Computed values

monoclinic Co3NiSi8 (space group C2/m) ((001) in-plane biaxial strain of -0.5%) was studied in PBE, where its atomic volume equals 12.8 Å³ per atom. Within MACE-MPA-0 (machine-learned potential), monoclinic VNi3Si4 (space group Pm) (remark: without LO-TO splitting) is found to have a top zone-centre optical mode of 335 1/cm. Within r²SCAN, orthorhombic ordered CdSe0.25Te0.75 (space group Pmm2) ((100) in-plane biaxial strain of -1.5%) is found to have an atomic volume of 33.0 Å³ per atom. Within MS2, cubic SnTe (space group Pm-3m) is found to have a density of electronic states g(E) within roughly 0.2 eV on either side of the Fermi level of 0.662 states/eV per atom and a mean carrier speed at the Fermi energy of 7.793 10⁵ m/s.